formula  symmetry  method  result
ordered Ba0.5Sr1.5ZnAsSb  No. 6  hybrid DFT (HSE06)  highest zone-center phonon frequency of the computed cell 256.8 1/cm; ΔH_mix relative to Ba2ZnAsSb (P21/m) and Sr2ZnAsSb (P21/m) 5.134 meV per atom
ordered PbSe0.75Te0.25  No. 44  DFT-PBEsol  average volume per atom 36.1 Å³ per atom